Computed values

compound & space group & case & method & remark & result \\
\hline
Sn3PtS7Te & R3m & +1% uniaxial strain along [0001] & PBEsol & - & hole effective mass m$_{h}$* harmonically averaged over directions 0.811 m_0; E$_{strain}$ 0.641 meV per atom; uniaxial normal stress (compression negative) 0.904 GPa \\
tetragonal ordered PbHf$_{0.5}$Zr$_{0.5}$O$_{3}$ & P4/mmm & cell parameters taken from Pb$_{2}$HfTiO$_{6}$ & r2SCAN & - & hole effective mass m$_{h}$* harmonically averaged over directions 0.446 m_0 \\
cubic PbPdTi & F-43m & - & PBEsol & - & hole effective mass m$_{h}$* harmonically averaged over directions 0.857 m_0; VRH shear modulus G 41.49 GPa; VRH Young's modulus 111.7 GPa; elastic stiffness coefficient c$_{11}$ 165.6 GPa; elastic stiffness coefficient c$_{12}$ 98.69 GPa \\
monoclinic C$_{12}$H$_{28}$NiP$_{2}$Se$_{4}$ & P2$_{1}$/c & at p = 4.5 GPa & r2SCAN & doubtful & hole effective mass m$_{h}$* harmonically averaged over directions 7.402 m_0 \\
triclinic C$_{9}$H$_{5}$N & P-1 & at p = 2 GPa & rVV10 & - & hole effective mass m$_{h}$* harmonically averaged over directions 2.395 m_0 \\
Ag2HfCl6 & R-3 & - & r2SCAN+D3(BJ) & - & hole effective mass m$_{h}$* harmonically averaged over directions 2.256 m_0; VRH shear modulus G 7.80 GPa; VRH Young's modulus 21.13 GPa; elastic stiffness coefficient c$_{11}$ 34.99 GPa; elastic stiffness coefficient c$_{12}$ 22.57 GPa \\
tetragonal MgO$_{4}$Sn$_{3}$ & P4mm & - & rev-vdW-DF2 & - & hole effective mass m$_{h}$* harmonically averaged over directions 0.939 m_0 \\
CO2 & Cmce & at 1 GPa & r2SCAN & - & hole effective mass m$_{h}$* harmonically averaged over directions 2.473 m_0 \\
tetragonal OPb & P4/nmm & - & r2SCAN+rVV10 & - & hole effective mass m$_{h}$* harmonically averaged over directions 1.873 m_0 \\
orthorhombic Cd$_{5}$MgS$_{6}$ & C222 & - & r2SCAN & - & hole effective mass m$_{h}$* harmonically averaged over directions 0.425 m_0; VRH shear modulus G 17.60 GPa; VRH Young's modulus 48.17 GPa; VRH Poisson's ratio 0.368; speed of sound (longitudinal, polycrystalline) 4.420 km/s \\
orthorhombic Lu$_{2}$SSe$_{2}$ & Immm & uniaxially strained by -2% along [001] & mTASK & - & hole effective mass m$_{h}$* harmonically averaged over directions 0.439 m_0 \\
beta-BeO & - & uniaxially strained by -2% along [100] & r2SCAN-L & - & hole effective mass m$_{h}$* harmonically averaged over directions 1.377 m_0; E$_{strain}$ 2.700 meV per atom; uniaxial normal stress (compression negative) -5.540 GPa \\
monoclinic LiOTl & C2/m & - & r2SCAN+D3(BJ) & - & hole effective mass m$_{h}$* harmonically averaged over directions 0.618 m_0; E − E(Pmmn) 63.45 meV per atom \\
monoclinic Cl$_{6}$MgZn$_{2}$ & C2/m & biaxial ε$_{∥}$ = -2.25%, (001) plane & r2SCAN+rVV10 & - & hole effective mass m$_{h}$* harmonically averaged over directions 1.071 m_0; E$_{strain}$ 3.987 meV per atom; average of the two in-plane principal stresses (tension taken as positive) -1.327 GPa \\
orthorhombic GePb$_{3}$S$_{4}$ & Pmn2$_{1}$ & - & r2SCAN & - & hole effective mass m$_{h}$* harmonically averaged over directions 0.684 m_0 \\
orthorhombic BrF$_{3}$PdTl$_{2}$ & Amm2 & strained +6.75% in shear between [001] and [100] & PBEsol & - & hole effective mass m$_{h}$* harmonically averaged over directions 0.866 m_0; E$_{strain}$ 2.133 meV per atom; shear component of the stress tensor 0.456 GPa \\